Computed values

cubic Cu (space group Fm-3m), Zn_Cu + O_i defect complex, 108-site cell, d_pair = 3.16 Å, 3 host neighbors in common, CN(O–Cu) = 6 by r2SCAN (remark: not checked against measurements) → E_bind (> 0 attractive, < 0 repulsive) 0.008 eV